When a (10-10) slab of Y₂ScGa₆ (space group P6/mmm) (6.3 Å thick layer) is calculated with r2SCAN meta-GGA (remark: doubtful: it includes the strain energy of another functional's geometry), the surface energy is 1.23 J/m2.
When a (010) slab of YBiO₄ (space group C2/c) (5.5 Å thick layer) is calculated with HSE06 hybrid DFT, the computed band gap is 2.98 eV.
We ran r2SCAN meta-GGA on MnRh2Al (space group Fm-3m) and found that its volume is 13.6 Å³/atom.
When a neutral Au-on-Ca antisite in Ca2Pd3AuGa4 (space group P-4m2) (30-atom cell) is calculated with HSE06 hybrid DFT, the density of states within about 0.4 eV of the Fermi level is 0.390 states/eV per atom.
We ran r2SCAN+SOC on Zn substituting for Ag in Ag2HgSe2 (space group P-1) (1 in 14) (remark: doubtful: it includes the strain energy of another functional's geometry) and found that its substitution energy is 0.47 eV.
We ran DFT-LDA on Tl2SeI4 (space group I4/mmm) (remark: doubtful: it includes the strain energy of another functional's geometry) and found that its formation energy is -0.54 eV/atom.
When Ca substituting for K in K2HfTaO6 (space group Fm-3m) (1 in 8) is calculated with TM (remark: doubtful: it includes the strain energy of another functional's geometry), the substitution energy is -4.01 eV.
When Gd₂O₂Te (gadolinium oxytelluride) (space group I4/mmm) is calculated with EV93, the largest spin moment on one atom is 6.749 μB.
We ran HSE12 on a nanosheet of V₂CdBr₆ (space group C2/m) (2-layer) (remark: not the ground state) and found that its electron affinity is 3.01 eV.
When a (101) slab of VPd₅Cu₄ (space group P4/mmm) (11.8 Å thick layer) is calculated with r2SCAN meta-GGA, the net magnetic moment is 0.20 μB/atom.
We ran DFT (PBEsol) on BaGaGe (space group P-6m2) and found that its density of states within about 0.4 eV of the Fermi level is 0.510 states/eV per atom.
We ran HSE06 hybrid DFT on the (101) surface of VMoTaO6 (space group P-421m) (8.3 Å film) and found that its electron affinity is 4.35 eV.